First-principles data

SrLaNb2O3N3 in Pm by hybrid DFT (HSE06) => theoretical minimum direct energy gap 2.69 eV, theoretical band gap including spin-orbit coupling 2.61 eV, calculated density 6.29 g/cm³, signed distance to the hull of all other phases (positive above) 19 meV/atom
FNO₂ in Cmc2₁ by hybrid DFT (HSE06) => theoretical minimum direct energy gap 6.64 eV
GeK₆NaO₈V in P-1 by hybrid DFT (HSE06) => theoretical minimum direct energy gap 4.69 eV, calculated density 2.76 g/cm³, signed distance to the hull of all other phases (positive above) 25 meV/atom
chalcopyrite MgP₂Sn by hybrid DFT (HSE06) => theoretical minimum direct energy gap 2.10 eV